Computed values

HSE06//r2SCAN+rVV10 gives the (111) surface of cubic bixbyite In2O3, initially clean, following adsorption of 5.1 HBr nm⁻² (1.78 nm² slab cell) (remark: a rebuilt layer, which a real surface needn't reach) a shift of the vacuum level from the unmodified surface (against the potential deep in the slab) of 0.95 eV. DD-r2SCAN gives the Zn_Y defect in cubic Y2O3 (space group Ia-3, no. 206) (Y site, CN = 6 (O), d_avg = 2.28 Å, M = 3 μB (q = +2), 2 μB (q = +1), metastable at q = +2) (remark: the same atoms are lower as another defect; the carrier changes its orbital on the way; the host also self-traps holes; from an extrapolated curve; such barriers missed their lab check, and real ones can be far lower) a classical capture barrier from the configuration-coordinate curves (hole capture at charge +1) of 0.05 eV. a mean-field microkinetic model on optB88-vdW//rev-vdW-DF2 (worse than guessing on published processes) gives thermal ALD of HfN on Hf/N-terminated HfN(100) from HfBr4, then N2H4 (doses: 10 Pa for 2 s then 100 Pa for 10 s, with 5 s purges) (remark: this model missed its lab check; the model lacks some of a nitride's states, so a lack of growth may be false; saturation is unsure, as dense layers rebuild the surface; no growth of HfN; that may be false, as this functional puts deposition too far uphill) a net Hf growth per cycle (400 °C) of 0.035 atoms/nm² and a net N growth per cycle (400 °C) of 0.047 atoms/nm². rev-vdW-DF2//r2SCAN+rVV10 gives a neutral Cd atom on In's site in clean InP(001)-2×4 with mixed dimers (2.77 nm² cell) (remark: r2SCAN+rVV10 missed its lab check) a segregation energy from the sixth atomic layer to the top atomic layer (negative if favourable) of -0.43 eV, a segregation energy from the sixth atomic layer to the second atomic layer (a fourfold site next to one cation) (negative if favourable) of -0.17 eV, a segregation energy from the sixth atomic layer to the second atomic layer (a fourfold site next to two cations) (negative if favourable) of -0.29 eV, a segregation energy from the sixth atomic layer to the second atomic layer (a threefold site next to one cation) (negative if favourable) of -0.52 eV and a segregation energy from the sixth atomic layer to the fourth atomic layer (negative if favourable) of -0.19 eV. RPBE//rev-vdW-DF2 gives the transfer of one hydrogen atom from CH2CHCH2* to the surface, leaving CH2CHCH*, on Al/Ir-terminated IrAl(110) at an initial coverage of 3.9 Al* per nm² (slab cell with a surface area of 1.02 nm²) (remark: the barrier may be too high, as the path starts above the reactants' lowest state) an activation barrier from the adsorbed reactant of 1.21 eV, a reverse activation barrier from the separately adsorbed products of 1.42 eV and an energy of the transition state less that on the clean surface, both relative to the gas of -0.57 eV. r2SCAN+rVV10 predicts that a loss peak (mostly the O-H stretch of OH bonded to Hf; the lower in wavenumber of 2 such) in the infrared difference spectrum (after less before, reacting groups only, field normal to the surface, 20 cm-1 line width) of the step Hf-O-H* + Ti(OMe)4 → Hf-O-Ti(OMe)3* + MeOH (earlier: HfCl4 binds at O-H and loses Cl as HCl, then H2O replaces the grafted group's Cl with OH, releasing HCl (three times)) on α-cristobalite SiO2(101) slab bearing 4.9 single silanols (≡Si-OH) per square nanometer of surface (1.6 nm² per periodic cell) (remark: not checked against measurements; the product may have lower forms) has an infrared intensity lost (per cell, as that of one line of the same height) of 16 km/mol. RPBE at r2SCAN's lattice gives H_i-Al_Sc in cubic Sc2O3 (charge +1, C1 symmetry, local vibrational mode: the 3rd highest of 3, a bend or wag of H across its bond to O) a harmonic wavenumber of 869 cm-1. LDA predicts that a parallel bilayer of MgCl2 in AbC BcA stacking (sites lettered from the bottom, anions in capitals) (remark: not checked against measurements) has a valence band maximum relative to the vacuum above of -8.282 eV and a conduction band minimum relative to the vacuum above of -2.434 eV. transition-state theory on HSE06-D3(BJ)//r2SCAN+rVV10 gives the reaction HfCl4 → HfCl3* + Cl* (dissociative adsorption) on bare monoclinic WO3(001) (1.08 nm² cell) (remark: r2SCAN+rVV10 missed its lab check on barriers; the saddle may be that of another motion; this method's largest rise lies between other states) a log10 of the rate constant of crossing the barrier in s⁻¹ (from the adsorbed state, 100 °C) of 6.2, a log10 of the rate constant of crossing the barrier in s⁻¹ (from the adsorbed state, 200 °C) of 7.4, a log10 of the rate constant of crossing the barrier in s⁻¹ (from the adsorbed state, 300 °C) of 8.3 and a log10 of the rate constant of crossing the barrier in s⁻¹ (from the adsorbed state, 400 °C) of 8.8. PBE0-D3(BJ) on r2SCAN+rVV10 geometries predicts that the reaction Ge-Se + HF → Ge-F + H-Se of one molecule with one Ge-Se bond in amorphous GeSe network (one site chosen for a low-lying TS, d(Ge–Se) = 2.55 Å, ∠Ge–Se–Ge = 107°, 2 Se on the attacked Ge, 2 Ge on the leaving Se) (remark: not checked against measurements; a learned potential made the glass) has an energy of the molecule beside the bond before it reacts (relative to the free gas and the empty glass) of -0.24 eV. PBEsol on r2SCAN geometries predicts that Mg migration by the vacancy mechanism in ZrSi2 (space group Cmcm) (on Si's site, paired with a vacancy of Si, axes c < a < b, rich limits set by the pure elements or spontaneous vacancies, ignoring other compounds) (remark: the same calculation in r2SCAN missed its lab check; diffusion in real samples may be far faster) has an activation energy of diffusion with equilibrium vacancies (Zr-rich) of 1.24 eV and an activation energy of diffusion with equilibrium vacancies (Si-rich) of 2.38 eV. PBEsol gives bulk diffusion of S in fcc Ir (remark: the same calculation in r2SCAN missed its lab check) a migration barrier of the pair of substitutional S and a vacancy on Ir sites of 1.97 eV. HSE06 on r2SCAN geometries gives a Ga atom (bonded to 5 O; 3.86 Å from the defect) at an O vacancy (charge 0; the missing O was bonded to 1 In and 2 Ga; nearest metals Ga at 1.6 Å, Ga at 1.8 Å, In at 2.5 Å, Ga at 3.0 Å and Zn at 3.2 Å) in a-InGaZnO (In:Ga:Zn = 1:3:2) (remark: such values missed their lab check; a learned potential made the glass) a quadrupole coupling C_Q of ⁷¹Ga of 23.5 MHz. PBE0-D3(BJ)/SMD//B3LYP-D4 gives the aqueous cleavage of the B-O bond of BF2-OSi(OH)3 (a cluster model of borosilicate glass) by HO2⁻ (keeping its O-O bond) (microsolvated by 3 extra waters, 1 mol/L etchant, associative route) (remark: this method missed its lab check) a Gibbs energy of the reactant complex relative to the separated reactants (25 °C) of -28.7 kJ/mol, a Gibbs energy of the first intermediate relative to the separated reactants (adduct, 25 °C) of -111.6 kJ/mol, a Gibbs energy of the second intermediate relative to the separated reactants (adduct, 25 °C) of -46.4 kJ/mol and a Gibbs energy of the product complex relative to the separated reactants (25 °C) of -100.6 kJ/mol. harmonic transition-state theory on rev-vdW-DF2 gives the elementary step CH2CCHNH* → CH2CCHN* + H* on the Al/Cu-terminated θ-CuAl2(101) surface (remark: this method missed its lab check on barriers; the surface itself rearranges) a log10 of the backward rate constant in s⁻¹ (300 °C, per site at unit coverages) of -0.3. ωB97X-D3(BJ) predicts that the transition state of the gas-phase protolysis Rh(CH2CHCH2)(CO)2 + PH3 → Rh(PH2)(CO)2 + CH3CHCH2 (singlet path, step 1 of 2) has a Rh-C distance (bond that the reaction breaks) of 2.15 Å, a Rh-C Mayer bond order (bond that the reaction breaks) of 1.66, a H-P distance (bond that the reaction breaks) of 1.79 Å, a H-P Mayer bond order (bond that the reaction breaks) of 0.43, a Rh-P distance (bond that the reaction forms) of 2.42 Å and a Rh-P Mayer bond order (bond that the reaction forms) of 0.68. PBEsol on HSE06 geometries predicts that Zr_Hf-La_Hf in monoclinic HfO2 (charge +2, spin 3/2, about C1 symmetry, nucleus: Zr with 7 O at 2.05 to 2.19 Å, part of the defect, 7.86 Å from the atom with the most spin) has a quadrupole coupling eQVzz/h of ⁹¹Zr of 12.2 MHz and a net spin on the atom (in its Voronoi cell) of -0.016 electrons. LAK on r2SCAN geometries predicts that an O atom (neighbours Ga at 1.85 Å (which has 4 O), In at 2.10 Å (5 O), In at 2.18 Å (6 O); 3.98 Å from the defect) at an O vacancy (charge +2; the missing O was bonded to 3 Ga; nearest metals Ga at 2.0 Å, Ga at 2.2 Å, Ga at 2.3 Å, Ga at 3.2 Å and In at 3.5 Å) in amorphous In-Ga oxide (In:Ga = 1:1) (remark: such values missed their lab check; a learned potential made the glass) has a quadrupole coupling C_Q of ¹⁷O of 6.01 MHz and a field-gradient asymmetry η of 0.39. r2SCAN-D4/SMD//B3LYP-D4 predicts that the aqueous Si–O cleavage reaction between NH2OH (reacting at its O site) and SiF3-OSiH3 (a molecular model of SiO2) (microsolvated by 3 extra waters, 1 mol/L etchant, associative route) (remark: this method missed its lab check; the change with temperature is unreliable) has a log10 of the Eyring rate per bond in s⁻¹ (80 °C, 1 mol/L of etchant) of 7.3. r2SCAN gives vacancy-assisted Zr migration in molybdenum phosphide (MoP) (space group P-6m2, no. 187) (substituting for Mo, as a complex with a vacant Mo site) (remark: not checked against measurements; a structure wasn't relaxed in its final electronic state; activation energies built on it missed their lab check) a migration barrier (within the (001) plane) of 4.03 eV, a upper bound on the migration barrier (in all three dimensions) of 5.37 eV and a top of the highest hop in which the guest moves (above the lowest guest-vacancy pair) of 2.95 eV. HSE06 on r2SCAN geometries predicts that a Zn atom (bonded to 4 O at 1.90 to 2.06 Å) in gallium zinc oxide (amorphous, 1 Ga per 1 Zn) (quenched structure 8, no defects) (remark: such values missed their lab check; a learned potential made the glass) has a quadrupole coupling C_Q of ⁶⁷Zn of 25.3 MHz. r2SCAN+rVV10 predicts that the band of the wag of GeH2 bonded to two Ge (one mode per cell) at the reacting site after the step Ge2H6(g) → Ge2H5* + H* (at the two atoms of one dimer (bare Si and bare Ge)) on (2×1) reconstruction of clean Si(001) (2.4 nm² per periodic cell) (remark: not checked against measurements; the product may have lower forms) has an infrared intensity (per cell, field normal to the surface) of 4.6 km/mol. optB88-vdW//rev-vdW-DF2 predicts that Rh(acac)(cod) adsorbed on Rh(211) precovered with 5.6 Al per nm² (1.78 nm² cell, acac: acetylacetonate, cod: 1,5-cyclooctadiene) (remark: the same calculation in rev-vdW-DF2 missed its lab check on clean surfaces; it may split as it lands; the clean surface was searched harder than the layer) has a change in adsorption energy from the clean surface (positive if weaker) of 0.05 eV. RPBE//rev-vdW-DF2 predicts that CH3NCH2 adsorbed on the Si-terminated Mo3Si(110) surface precovered with 14.8 Si atoms/nm² (slab cell with a surface area of 1.35 nm²) (remark: the same calculation in rev-vdW-DF2 missed its lab check on clean surfaces; the surface itself rearranges; the layer has a lower arrangement that the search missed) has an adsorption energy (negative if bound) of -0.95 eV and a change in adsorption energy from the clean surface (positive if weaker) of -0.27 eV. HSE06 predicts that the Pd_Al defect in rhombohedral perovskite LaAlO3 has a distance from the Pd atom to its nearest neighbour, O (charge +1) of 1.95 Å, a displacement of the Pd atom from the lattice site (charge +1) of 0.00 Å, a distance from the Pd atom to its nearest neighbour, O (charge 0) of 1.98 Å, a displacement of the Pd atom from the lattice site (charge 0) of 0.00 Å, a distance from the Pd atom to its nearest neighbour, O (charge -1) of 2.10 Å and a displacement of the Pd atom from the lattice site (charge -1) of 0.00 Å. HSE06 predicts that Li on Zr's site in HfZrO4 (space group P21) (an ordered alloy) (remark: the host's gap may be too narrow) has a transition level above valence band (+2/+1) of 0.90 eV, a transition level below conduction band (+2/+1) of 4.84 eV, a transition level above valence band (+1/-1) of 1.34 eV, a transition level below conduction band (+1/-1) of 4.40 eV, a transition level above valence band (-1/-3) of 1.70 eV and a transition level below conduction band (-1/-3) of 4.03 eV. HSE06 on r2SCAN geometries predicts that an O atom (bonded to 1 Ga and 2 Zn at 1.85 to 1.91 Å) in gallium zinc oxide (amorphous, 1 Ga per 2 Zn) (quenched structure 4, no defects) (remark: such values missed their lab check; a learned potential made the glass) has a quadrupole coupling C_Q of ¹⁷O of 4.97 MHz. r2SCAN predicts that a Ga atom (bonded to 4 O; 2.40 Å from the defect) at interstitial H (charge -1; as a hydroxyl; nearest metals Ga at 2.4 Å, Ga at 2.4 Å, Ga at 2.5 Å, Ga at 2.7 Å and In at 2.9 Å) in indium gallium oxide (amorphous, 1 In per 2 Ga) (remark: such values missed their lab check; a learned potential made the glass; metals trap two of the electrons, and in HSE06 such forms are almost never as stable as charge +1; includes a lasting rearrangement of the glass; the sign means little, as η is near 1) has a quadrupole coupling C_Q of ⁷¹Ga of -13.3 MHz and a field-gradient asymmetry η of 0.91. optB88-vdW//rev-vdW-DF2 gives the dissociation step *Mo(C6H6)2 → *Mo(C6H6) + *C6H6 on O/Mo(110) with 11.4 O atoms per nm² already on the surface (slab cell with a surface area of 1.75 nm²) (remark: the same calculation in rev-vdW-DF2 missed its lab check on clean surfaces' barriers; includes a transfer of charge that depends on the cell, and is probably overstated; the layer has a lower arrangement that the search missed; the path may rise further; only an estimate, as no saddle converged) an activation barrier from the adsorbed reactant of 0.60 eV. HSE06 predicts that Si_N-Hf_Si in beta-Si3N4 (charge 0, spin 1/2, on the N site with 3 Si at a mean 1.74 Å, about C1 symmetry, nucleus: N with 4 Si at 1.80 to 2.03 Å, 2.03 Å from the atom with the most spin) has a principal ¹⁴N hyperfine value (smallest in size) of -0.22 MHz, a principal ¹⁴N hyperfine value (middle in size) of 0.58 MHz, a principal ¹⁴N hyperfine value (largest in size) of 7.60 MHz and a core-polarization part of the isotropic ¹⁴N hyperfine coupling of -1.90 MHz. ωB97M-V/SMD//B3LYP-D4 gives the first intermediate in the aqueous cleavage of the Si-O bond of Si-OH at a corner of the cage Si4O6, whose other corners bear H (a cluster model of SiO2) by OH⁻ (3 further explicit waters, etchant at 1 mol/L, associative path; at this point: adduct) a Si-O Wiberg bond order (bond to the leaving group) of 0.59, an intrinsic atomic orbital charge on the central Si of 1.84 e and an intrinsic atomic orbital charge on the leaving O of -0.90 e. HSE06 on r2SCAN+rVV10 geometries predicts that (Ca,W)-codoped HfO2 in the non-polar Pbcn phase, with Ca on 3.12% and W on 3.12% of cation sites (zero stress, one Hf30CaWO64 special quasirandom structure (SQS)) (remark: not checked against measurements) has an energy relative to the polar Pca21 phase of -14.8 meV per formula unit.